Calculated properties

| formula | symmetry | system | theory | remark | result |
|---|---|---|---|---|---|
| HfO2 | Pca21 | La on Hf's site next to Si on Hf's site, charge 0, spin 1/2, about C1 symmetry, nucleus: O with 1 O at 2.09 Å and 3 Hf at 2.14 to 2.23 Å, with the most spin | r2SCAN on HSE06 geometries | a lower, rearranged state exists; the electron may be partly the host's own; in a test radical the isotropic part was over 25% off the all-electron value | isotropic ¹⁷O hyperfine coupling a -104 MHz; axial ¹⁷O hyperfine coupling b (A∥ = a + 2b) -94.5 MHz |
| corundum (Al2O3) | - | Zr-La pair (Zr_{Al}–La_{Al}), charge +2, spin 1/2, about C1 symmetry, nucleus: O with 4 Al at 1.83 to 1.97 Å, 2.73 Å from the atom with the most spin | r2SCAN on HSE06 geometries | in a test radical the isotropic part was over 25% off the all-electron value | isotropic ¹⁷O hyperfine coupling a -5.43 MHz; axial ¹⁷O hyperfine coupling b (A∥ = a + 2b) -5.72 MHz |
| β-Ga2O3 | C2/m | Fe on Ga's site next to S on O's site, charge +2, spin 5/2, on the O site with 3 Ga at a mean 1.91 Å and the Ga site with 6 O at a mean 2.00 Å, about C1 symmetry, nucleus: O with 2 Ga at 1.84 to 1.96 Å and 1 Fe at 1.94 Å, 1.94 Å from the atom with the most spin | DD-PBE0 on HSE06 geometries | - | isotropic ¹⁷O hyperfine coupling a -14.0 MHz; axial ¹⁷O hyperfine coupling b (A∥ = a + 2b) -2.49 MHz; quadrupole coupling eQVzz/h of ¹⁷O 4.54 MHz; net spin on the atom (in its Voronoi cell) 0.143 electrons |
| rutile (TiO2) | - | substitutional Pt on the Ti site, charge +1, spin 1/2, about C1 symmetry, nucleus: O with 1 Pt at 1.90 Å and 2 Ti at 2.12 to 2.15 Å, with the most spin | r2SCAN on HSE06 geometries | in a test radical the isotropic part was over 25% off the all-electron value | isotropic ¹⁷O hyperfine coupling a -50.8 MHz; axial ¹⁷O hyperfine coupling b (A∥ = a + 2b) -63.9 MHz |